formula & system & functional & remark & shortest H(adsorbate)-Al(surface) bond length [Å] & largest adsorption-induced change in Si-H bond length [Å] & largest adsorption-induced change in Si-C bond length [Å] \\
\hline
SiHMe3 adsorbed on amorphous Al2O3 with 7.2 F per nm² & coverage 0.90 per nm², intact & r2SCAN+rVV10 & one small patch, and a learned potential made the glass; the surface is metastable, as it has a lower form & 1.82 & 0.045 & -0.020 \\